## Si/Si0.5Ge0.5 on Si0.5Ge0.5(001)
HSE06 + SOC results
electron barrier from the first layer into the second: 0.440 eV
hole barrier from the first layer into the second: -0.268 eV
calculated first layer's gap: 0.793 eV
calculated second layer's gap: 0.965 eV
measured: the interface of Si with Si0.5Ge0.5: conduction band offset = 185 meV (Si0.5Ge0.5's edge is the higher, film, 298 K, strain-symmetrized superlattice, I-V transport), valence band offset = 360 meV (Si0.5Ge0.5's edge is the higher, film, strained, on unstrained Si (y = 0), error 60 meV, in situ x-ray photoemission)

## β-Al1.5Ga0.5O3/β-Al1.25Ga0.75O3 on β-Al0.5Ga1.5O3(001)
a dielectric-dependent hybrid + SOC results
electron barrier from the first layer into the second: -0.159 eV
calculated first layer's gap: 6.75 eV
calculated second layer's gap: 6.49 eV

## Si–Ge0.09375Si0.90625 heterointerface, pseudomorphic on Si(001)
HSE06 + SOC results
electron barrier from the first layer into the second: 0.0245 eV
hole barrier from the first layer into the second: -0.101 eV
calculated first layer's gap: 1.12 eV
calculated second layer's gap: 1.05 eV

## Sn0.125Ge0.875–Ge0.65625Si0.34375 heterointerface, pseudomorphic on Ge0.9Sn0.1(001)
HSE06 + SOC results
electron barrier from the first layer into the second: -0.0383 eV
hole barrier from the first layer into the second: 0.234 eV
calculated first layer's gap: 0.280 eV
calculated second layer's gap: 0.476 eV

## Ge–Ge0.9375Si0.0625 heterointerface, pseudomorphic on Si(110)
HSE06 + SOC results
electron barrier from the first layer into the second: -0.00444 eV
hole barrier from the first layer into the second: 0.0881 eV
calculated first layer's gap: 0.173 eV
calculated second layer's gap: 0.257 eV

## SrZrO3–Ca0.5Sr0.5ZrO3 heterointerface, pseudomorphic on NdScO3(001)
a dielectric-dependent hybrid + SOC results
remark: this method failed a lab check: barrier for electrons
electron barrier from the first layer into the second: 0.123 eV

## KTaO3–KNb0.75Ta0.25O3 heterointerface, pseudomorphic on KNb0.75Ta0.25O3(001)
a dielectric-dependent hybrid + SOC results
remark: this method failed a lab check: barrier for electrons
electron barrier from the first layer into the second: -0.592 eV

## In0.8125Ga0.1875As0.5P0.5–Al0.3125In0.6875As heterointerface, pseudomorphic on In0.625Al0.375As(001)
HSE06 + SOC results
electron barrier from the first layer into the second: 0.143 eV
hole barrier from the first layer into the second: -0.0496 eV
calculated first layer's gap: 0.896 eV
calculated second layer's gap: 0.990 eV